Calculated properties

| formula | space group | system | functional | result |
|---|---|---|---|---|
| monoclinic C₃Hf₄N₃Ti₂ | No. 6 | - | PET-OMAD-S (machine-learned potential) | K0 240 GPa |
| tetragonal CNTiZr | No. 123 | +3% uniaxial strain along [100] | LDA | lowest zone-center optical phonon frequency (negative if imaginary) 226.1 cm^-1 |